gaseous Y(vinyl)Cl2, name: dichloro(vinyl)yttrium; r2SCAN-D4//ωB97X-D3(BJ) (remark: not checked against measurements); vertical ionization energy: 9.51 eV; adiabatic ionization energy (the cation is rearranged): 8.48 eV; vertical electron affinity: 0.92 eV; adiabatic electron affinity: 1.16 eV; anion vertical detachment energy: 1.35 eV
gaseous CH3NCO, partial pressure 10 Pa in 100 Pa of N2; unimolecular rate theory on PBE0-D3(BJ) (remark: the same calculation in ωB97M-V missed its lab check on main-group rates; faster routes may be missing; the fastest channel needs a change of spin, so may be far slower); log10 of an upper bound on the total one-step unimolecular decomposition rate in s⁻¹ (100 °C): -30.2; log10 of an upper bound on the total one-step unimolecular decomposition rate in s⁻¹ (200 °C): -20.5; log10 of an upper bound on the total one-step unimolecular decomposition rate in s⁻¹ (300 °C): -14.3; log10 of an upper bound on the total one-step unimolecular decomposition rate in s⁻¹ (400 °C): -10.1; temperature at which an upper bound on the total one-step unimolecular decomposition rate reaches 0.01 s⁻¹: 750 °C
In-Ga-Zn oxide (amorphous, 1:3:2 metal atomic ratio), O atom (bonded to 1 In and 2 Ga; 3.97 Å from the defect) at interstitial H (charge +1; as a hydroxyl; nearest metals Ga at 2.4 Å, Zn at 2.6 Å, In at 2.6 Å, Ga at 2.7 Å and Zn at 2.9 Å); HSE06 on r2SCAN geometries (remark: such values missed their lab check; a learned potential made the glass); quadrupole coupling C_Q of ¹⁷O: 4.83 MHz
4H-SiC (P6_3mc, hexagonal), magnesium on the silicon site, 4H polytype, charge 0, spin 1, on the quasi-cubic site of Si, about Cs symmetry, nucleus: C with 3 Si at 1.85 to 1.86 Å and 1 Mg at 2.15 Å, with the most spin; DFT-HSE06; isotropic ¹³C hyperfine coupling a: 21.2 MHz; axial ¹³C hyperfine coupling b (A∥ = a + 2b): 23.6 MHz; net spin on the atom (in its Voronoi cell): 0.503 electrons; net s spin on the atom (in its PAW sphere): 0.015 electrons; net p spin on the atom (in its PAW sphere): 0.270 electrons
amorphous InGaZnO4 of low density (5.53 g/cm³), Zn atom (neighbours O at 1.88 and 1.98 Å; H at 1.60 Å; nearest metal In at 2.74 Å; 1.6 Å from the defect) at an O vacancy holding one H (charge 0; as H on metal; the missing O was bonded to 2 In, 1 Ga and 1 Zn; nearest metals Zn at 1.6 Å, In at 2.1 Å, In at 2.7 Å, Ga at 3.2 Å and Zn at 3.5 Å); LAK on r2SCAN geometries (remark: a learned potential made the glass; this form is never the stable one in HSE06); net s spin on the atom (in its PAW sphere): -0.016 electrons; net p spin on the atom (in its PAW sphere): 0.016 electrons; net d spin on the atom (in its PAW sphere): 0.049 electrons
an isolated pair of neutral Y and Pb atoms, lowest electronic state found, classical scattering by the repulsive part of the potential, by centre-of-mass energy; scalar-relativistic MP2 (remark: not checked against measurements); momentum-transfer cross section (at 100 eV): 5.79 Å²; momentum-transfer cross section (at 300 eV): 3.64 Å²; momentum-transfer cross section (at 1000 eV): 2.07 Å²; momentum-transfer cross section (at 3000 eV): 1.13 Å²
gaseous Cr(CO)3⁻, sextet, anion of: tricarbonylchromium; r2SCAN-D4//ωB97X-D3(BJ) (remark: a ground state's spin is unsure); electronic energy of the doublet relative to the sextet: 0.00 eV
AlN(10-10)-supported Pt_4 cluster (bare support), lowest total energy among the structures sampled, no cluster-surface reaction; DFT-PBEsol (remark: the same calculation in r2SCAN+rVV10 missed its lab check; a larger cell may hold a lower, longer shape; the program warned about an electronic state); binding energy per atom against free atoms (positive if bound): 5.25 eV
HCOOH* → HCO* + OH* on CO-precovered Rh(111) (9.9 CO/nm²), cell cross-section 1.01 nm^2; rev-vdW-DF2 (remark: this method missed its lab check on clean surfaces' barriers; the barrier may be too high, as the path starts above the reactants' lowest state; the clean surface's value is doubtful); energy of the transition state less that on the clean surface, both relative to the gas: 0.81 eV
β-Si3N4(0001) with 6.0 OH and 6.0 NH per nm², reaction O-H* + MoCl5 → O-MoCl4* + HCl, 1.50 nm² cell; HSE06-D3(BJ)//r2SCAN+rVV10 (remark: r2SCAN+rVV10 missed its lab check on barriers; a higher saddle may lie on the way; includes a surface proton's move; the slab has a lower form); activation barrier (from the adsorbed state): 1.78 eV
nitrogen substituting for oxygen in amorphous indium gallium zinc oxide (In:Ga:Zn = 3:1:1), E_F at CBM, vs. ½N2 and ½O2, original O-site coordination: 1 Ga (1.87 Å) + 3 In (2.18, 2.25, 2.30 Å); DFT-r2SCAN (remark: a learned potential made the glass; not checked against measurements, and a related check on crystals missed; a single hole may be bound too weakly; one site in one model); formation energy (charge 0): 4.93 eV
XeF2/NiSi(010), clean surface, Pnma setting (b shortest), coverage 0.89 per nm², reacted: split into Xe (on Ni) and 2 × F (on Si), 2 Xe-F bonds opened; vdW-DF2 (remark: the thin slab distorts; the surface is metastable, as it has a lower form); shortest bond from adsorbate F to surface Si: 1.64 Å
CoH(PF2)(PF3)* → CoH(PF2)* + PF3* on Al/Co-terminated CoAl(110); r2SCAN+rVV10//rev-vdW-DF2 (remark: the same calculation in rev-vdW-DF2 missed its lab check; an earlier saddle may be higher; the slab's lower magnetic state isn't used); activation barrier from the adsorbed reactant: 0.73 eV
bare amorphous Al2O3, MoCl5 adsorbed on a full inhibitor layer of (dimethylamino)trimethylsilane (bound by SiMe3(NMe2) → SiC4H12N* + CH3*; 0.9 per nm²), 1.11 nm² cell, gas at 10 Pa; transition-state theory on HSE06-D3(BJ)//r2SCAN+rVV10 (remark: not checked against measurements; one patch of a glass that a learned potential made; with estimated vibrations); log10 of the equilibrium fractional coverage by the intact molecule, ignoring reactions (400 °C): -2.6
cyclopentadienyl detachment step on Al–Rh-terminated RhAl(110) (Al(CH3CH(CH2)CH3)2(Cp)* → Al(CH3CH(CH2)CH3)2* + (Cp)*); r2SCAN+rVV10//rev-vdW-DF2 (remark: the same calculation in rev-vdW-DF2 missed its lab check; no saddle was found on the path); energy of the proposed path's top above the adsorbed reactant: 0.00 eV; energy of the proposed path's top relative to the gas-phase reactant: -2.95 eV
amorphous In-Ga-Zn oxide (In:Ga:Zn = 3:1:2), In atom (bonded to 5 O; 2.98 Å from the defect) at interstitial H (charge +1; as a hydroxyl; nearest metals Zn at 2.4 Å, In at 2.5 Å, In at 2.7 Å, Ga at 3.0 Å and In at 3.0 Å); HSE06 on r2SCAN geometries (remark: such values missed their lab check, which had only other elements; a learned potential made the glass); quadrupole coupling C_Q of ¹¹⁵In: -198 MHz
ceria (CeO2), carbon on the cerium site; DD-RSH-CAM (remark: r2SCAN misplaces the host's 4f levels; a charge may not be stable; the carriers may be the host's own); transition level above valence band (0/-2): 4.93 eV; transition level below conduction band (0/-2): 0.20 eV
Nb_5 cluster on monolayer MoS2, lowest total energy among the structures sampled, no cluster-surface reaction; rev-vdW-DF2 (remark: the same calculation in r2SCAN+rVV10 missed its lab check; rests on an intact structure that is metastable against reacting with the surface); binding energy per atom against isolated adatoms (positive if bound): 2.17 eV; energy to detach one atom as an isolated adatom: 2.78 eV; energy per atom relative to the bulk metal: 2.23 eV; energy to split into adsorbed clusters of 3 and 2 atoms: 2.98 eV
the aqueous cleavage of the Si-N bond of SiH(OH)2-NHSiH3 (a cluster model of silicon nitride) by HF, 3 further explicit waters, etchant at 1 mol/L, associative path; ωB97M-V/SMD//B3LYP-D4 (remark: this method missed its lab check; the change with temperature is unreliable; ωB97M-V's Si-N barriers are far below those from measured etch rates); Gibbs energy barrier at 80 °C (largest rise from the reactants or any minimum reached first): 57.9 kJ/mol; log10 of the Eyring rate per bond in s⁻¹ (80 °C, 1 mol/L of etchant): 4.3
the gas-phase oxygen transfer Co(CO)2(NO) + N2O → CoO(CO)2(NO) + N2; r2SCAN-D4//ωB97X-D3(BJ) (remark: the same calculation in ωB97M-V missed its lab check on transition metals' reaction enthalpies; spin-contaminated; a species has a lower, rearranged form); reaction enthalpy at 298 K: -77.3 kJ/mol
Cl substituting for Ru at the metastable form of the coincidence interface of RuAl(110) with O-terminated α-quartz SiO2(0001), one solute per 1.26 nm² of interface, lattice-matched at 10:6 surface cells with a 0° twist, mismatch strain of 1.1% and -1% taken up by SiO2; RPBE (remark: not checked against measurements; an idealized interface, with no sites tried inside the SiO2; the partner has distorted; the clean interface may be only metastable; a lower, rearranged form isn't counted; the host has moments that may be an artifact; the interface was relaxed in a higher electronic state; the solute relaxes over 1 Å off that site); segregation energy from a substitutional site in bulk RuAl (negative if bound) (most stable site): -4.42 eV
gaseous CoO, 10 Pa in 100 Pa of N2; unimolecular rate theory on ωB97M-V//PBE0-D3(BJ) (remark: this method missed its lab check on main-group rates; unsure, as CCSD(T) disagrees); log10 of an upper bound on the total one-step unimolecular decomposition rate in s⁻¹ (100 °C): -40.8; log10 of an upper bound on the total one-step unimolecular decomposition rate in s⁻¹ (200 °C): -30.8; log10 of an upper bound on the total one-step unimolecular decomposition rate in s⁻¹ (300 °C): -24.2; log10 of an upper bound on the total one-step unimolecular decomposition rate in s⁻¹ (400 °C): -19.6
near-interface N dangling bond back-bonded to three Ga atoms in Al2SiO5/GaN(0001), 1.1 Å into the GaN from interface 2, the N face, (000-1), of GaN against Al2SiO5, total charge 0, reaction: N• + H2 → N-H + H; DFT-r2SCAN (remark: one path at one site in one model; the start was held apart, and is no minimum; a doubtful saddle; no saddle lies above both ends; the released atom ends up bonded, not free; not checked against measurements); forward barrier: 0.00 eV
Au(111) clean surface, reaction MoO2Cl2 → MoO2Cl* + Cl* (dissociative adsorption), periodic surface cell, 1.16 nm²; RPBE//r2SCAN+rVV10 (remark: not checked against measurements); adsorption energy before reaction (negative if bound): 0.44 eV; reaction energy (from the separated reactants to the product): 1.22 eV